formula & system & theory & Hf–O separation at the saddle point for the bond that forms [Å] & N–Si separation at the saddle point for the bond that forms [Å] & Hf–N separation at the saddle point for the bond that breaks [Å] & O–Si separation at the saddle point for the bond that breaks [Å] & lower bound on the imaginary frequency of the transition state [1/cm] \\
\hline
α-cristobalite SiO₂(101) surface with 4.9 Si-H groups per nm² & reaction HfCp(NMe2)3 → Hf(C5H5)(NMe2)2* + NMe2* (opening one of the surface's Si-O bonds; HfCp(NMe2)3 = (cyclopentadienyl)tris(dimethylamido)hafnium), 1.63 nm² supercell & r2SCAN+rVV10 & 2.21 & 1.90 & 2.34 & 2.57 & 132 \\